DFT results

| Compound | Case | Method | Remark | Result |
|---|---|---|---|---|
| a free-standing (-101) film of 6 cation layers cut from monoclinic (P21/c) HfO2 | bare | r2SCAN+rVV10 | not checked against measurements; the k-mesh can miss a band edge | E_vac − E_CBM(bulk) averaged over both faces 2.26 eV |
| a free-standing (001) film of 2 cation layers cut from tetragonal (P42/nmc) ZrO2 | indexed on a 3.6 × 3.6 × 5.2 Å cell, in-plane lattice relaxed, with areas as cut, bare | r2SCAN+rVV10 | not checked against measurements; the k-mesh can miss a band edge | E_vac − E_CBM(bulk) averaged over both faces 3.32 eV |
| vacuum-separated Hf0.5Zr0.5O2 (001) slab containing 6 cation layers and constructed from the monoclinic structure (space group P21/c) | ordering: alternating Hf/Zr planes, biaxial strain: -3%, adsorbates: none | one-shot HSE06 on r2SCAN+rVV10 orbitals and geometries | not checked against measurements; the k-mesh can miss a band edge | E_vac − E_CBM(bulk) at the surface with the higher vacuum level 3.06 eV; bulk-referenced electron affinity (lower-vacuum-level side) 2.95 eV |
| freestanding (001) film of orthorhombic TiO2 (brookite, space group Pbca) with a thickness of 6 cation layers | Miller indices referred to a 9.2 × 5.4 × 5.1 Å cell, NH substituted for O, 2 per 50 Å² surface cell on each side | r2SCAN+rVV10 | not checked against measurements; sensitive to the arrangement of H; the k-mesh can miss a band edge | E_vac − E_CBM(bulk) averaged over both faces 4.03 eV |